| compound | symmetry | system | theory | remark | shortest Zr–S bond length at peak stress among bonds present in the unstrained crystal [Å] | maximum Zr–S bond length at peak stress (bonds as defined in the unstrained crystal) [Å] |
|---|---|---|---|---|---|---|
| trigonal zirconium disulphide | P-3m1 | 1T polytype, shear on the (0001) plane along [1-100], all other stress components relaxed | r2SCAN+rVV10 | the indices depend on the axes' setting, which may be turned 180° about c from the usual one | 2.57 | 2.57 |